Calculations on Be12AlB6 [C2/m] with r²SCAN yield a formation energy of 0.0 eV/atom. Calculations on Bi2SeS2 [Pnma] with r²SCAN yield a formation energy of -0.4 eV/atom. With r²SCAN+rVV10, we obtain for BaSr3Zn4Sn19 [R3] a formation energy of -0.2 eV/atom. With PBEsol, we obtain for NaPbPt6O8 [Pm-3] a formation energy of -0.7 eV/atom. With r²SCAN+U, we obtain for RhTiSbO6 [P42nm] a formation energy of -2.0 eV/atom. Calculations on NaAl3O6H2 [R-3m] with r²SCAN yield a formation energy of -2.6 eV/atom. With r²SCAN, we obtain for Mg2CdS3 [Cmc21] a formation energy of -1.4 eV/atom. Calculations on Ni3Ge4 [C2/m] with r²SCAN yield a formation energy of -0.2 eV/atom. Calculations on CdGe6Te7 [R3] with r²SCAN+rVV10 yield a formation energy of -0.1 eV/atom. Calculations on V2O5 [P21/m] with r²SCAN+U yield a formation energy of -2.3 eV/atom. When V2O5 (Pmmn) is measured, the formation enthalpy is -373 kcal/mol (298 K). With r²SCAN+rVV10, we obtain for WTe3O9 [P-3] a formation energy of -1.4 eV/atom. Calculations on phosphorus(V) oxide [Fdd2] with r²SCAN yield a formation energy of -2.1 eV/atom. Experiment gives it a formation enthalpy of -3096 kJ/mol for P4O10 (orthorhombic, 298 K). With r²SCAN, we obtain for KTiO2 [R-3m] a formation energy of -2.6 eV/atom. Calculations on Na2Sr2N [P-3m1] with r²SCAN+rVV10 yield a formation energy of -0.4 eV/atom. Calculations on Na2AgCu3O6 [C2/m] with r²SCAN+U yield a formation energy of -0.9 eV/atom. Calculations on PaU3MoRe [P3m1] with r²SCAN+rVV10 yield a formation energy of 0.0 eV/atom.